Simulation summary

crystal  case  functional  remark  expansion (+) or contraction (−) of the 7–8 cation layer spacing relative to bulk (numbering starts at the face the polarization points toward) [%]  expansion (+) or contraction (−) of the 8–9 cation layer spacing relative to bulk (numbering starts at the face the polarization points toward) [%]  expansion (+) or contraction (−) of the 9–10 cation layer spacing relative to bulk (numbering starts at the face the polarization points toward) [%]  expansion (+) or contraction (−) of the 10–11 cation layer spacing relative to bulk (numbering starts at the face the polarization points toward) [%]  expansion (+) or contraction (−) of the 11–12 cation layer spacing relative to bulk (numbering starts at the face the polarization points toward) [%]
Pca2_1 Hf0.5Zr0.5O2 (011) slab in vacuum (12 cation layers)  Ps along c, interleaved Hf and Zr atomic layers, nothing adsorbed  r²SCAN+rVV10  this method missed its lab check; it may have no barrier to the lower form; only metastable  -0.2  3.3  -4.4  10.1  -16.1